- Co2Ag2Ir3 (space group Cm), ε_biax = +1.6% in the (001) plane: DFT-PBEsol magnetic moment per atom 0.6 μ_B/atom
- cadmium manganite (space group Imma): HSE03 incompressibility 135 GPa
- Mn2FePtNi2 (space group P4mm): LDA+SOC magnetic moment per atom 1.9 μ_B/atom
- MgGaAlSe2TeS (space group P1), P1 atomic arrangement with 50% mixed pairs: DFT-r2SCAN formation enthalpy -1.0 eV atom⁻¹